Simulation summary

| crystal | symmetry | system | theory | remark | result |
|---|---|---|---|---|---|
| La₄CSe₃ | P2/c, No. 13 | neutral selenium-on-carbon antisite defect, 32-atom cell, μi = μi(pure element) | DFT (r2SCAN) | - | formation energy -3.73 eV |
| Sn₃NbS₈ | - | zirconium on the niobium site in a sheet, 1 in every 4 substituted | DFT (r2SCAN) | - | lattice constant a 3.618 Å; lattice constant b 12.86 Å; height between the outermost atoms 3.010 Å; mean distance from the doped site to its 6 nearest neighbours 2.588 Å; change in area per atom 0.422 % |
| Ni₅Ru | Pmmn, No. 59 | (010) facet, d_slab = 15.0 Å | hybrid DFT (HSE06) | - | calculated band gap 0.00 eV |
| MoSSe | R3m, No. 160 | 2D sheet, 1L | HSE06+D3 | - | electron effective mass 0.43 electron masses |
| Mg₂CaPAs | P3m1, No. 156 | neutral calcium self-interstitial, 30-atom simulation cell | DFT (r2SCAN) | - | largest shift of a host atom 0.243 Å |
| Al₃ZnSc₂ | P6₃/mmc, No. 194 | (101̄0) facet, d_slab = 13.8 Å | hybrid DFT (HSE06) | - | calculated band gap 0.00 eV |
| Au₄Ca₃Ge₂ | C2/m, No. 12 | - | hybrid DFT (HSE06) | doubtful: it includes the strain energy of another functional's geometry | formation energy -0.67 eV per atom |
| AgAsO₃ | R3̄, No. 148 | (101̄1) facet, d_slab = 12.4 Å | TASK | - | ionization energy 6.37 eV |